At the optB88-vdW level, neutral V_W (next to 6 Se) in ordered W0.5Mo0.5SSe in P3m1 (36-atom cell, from the pure elements) (remark: doubtful: it includes the strain energy of another functional's geometry) shows a formation energy of 4.4 eV.

At the DFT (PBEsol) level, neutral Ge_Sn in CGe3Si3Sn in P3m1 (32-atom cell, from the pure elements) shows a formation energy of 0.5 eV.